First-principles data

When gaseous RhO(OH)⁻ (quartet, anion of: hydroxooxorhodium) is calculated with ωB97X-D3(BJ), the length of the shortest bond between central Rh and ligand O is 1.746 Å, the longest Rh(center)–O(ligand) distance is 2.029 Å and the angle between two Rh–O bonds is 179 °.